* RhCp(CO)2 adsorbed on Rh(111) precovered with 5.7 CO per nm², 1.57 nm² cell: rev-vdW-DF2 shortest bond between an Rh atom of the adsorbate and an Rh atom of the surface 2.61 Å, smallest bond length between C of the adsorbate and Rh of the surface 1.93 Å, longest intra-adsorbate Rh-C bond length 2.29 Å, d_max(C-C) within the adsorbate 1.44 Å, longest intra-adsorbate C-O bond length 1.18 Å